Compound & System & Method & Remark & In 1s BE shift (initial state only) vs. mean In BE of the defect-free film [eV] & Initial-state chemical shift of the In 1s XPS binding energy from the same atom's defect-free value [eV] \\
\hline
amorphous In-Ga-Zn oxide (In:Ga:Zn = 3:1:1) & In atom (bonded to 6 O; 3.50 Å from the defect) at an O vacancy holding two H (charge +2; as one H on metal and a hydroxyl; the missing O was bonded to 1 In and 2 Ga; nearest metals Ga at 1.9 Å, Ga at 2.2 Å, In at 2.8 Å, In at 3.4 Å and In at 3.5 Å) & DFT (r2SCAN) & not checked against measurements; a learned potential made the glass; without the cell's charged background, about 0.2 eV higher per unit of positive charge; with the core hole its sign may differ & -0.33 & 0.12 \\
amorphous In-Zn oxide (In:Zn = 1:1) & In atom (bonded to 6 O; 3.49 Å from the defect) at an O vacancy holding one H (charge +1; as H on metal; the missing O was bonded to 1 In and 3 Zn; nearest metals In at 1.8 Å, Zn at 2.1 Å, Zn at 2.3 Å, Zn at 3.1 Å and Zn at 3.3 Å) & DFT (r2SCAN) & not checked against measurements; a learned potential made the glass; includes a lasting rearrangement of the glass; without the cell's charged background, about 0.2 eV higher per unit of positive charge; with the core hole its sign may differ & -0.33 & 0.04 \\